r2SCAN+rVV10 run on InTe2Se [P21/m] finished: vibrational free energy at 50 K = 18 meV atom⁻¹, vibrational free energy at 100 K = 10 meV atom⁻¹, vibrational free energy at 200 K = -21 meV atom⁻¹, vibrational free energy at 298 K = -63 meV atom⁻¹, vibrational free energy at 600 K = -236 meV atom⁻¹, vibrational free energy at 1000 K = -526 meV atom⁻¹
DFT (r2SCAN) run on MnInCr4S8 [F-43m], at 300 K finished: median mean free path of heat carriers = 130 nm, median phonon group velocity (heat-carrying modes) = 2.9 km s⁻¹, thermal-conductivity-weighted median phonon lifetime = 37 ps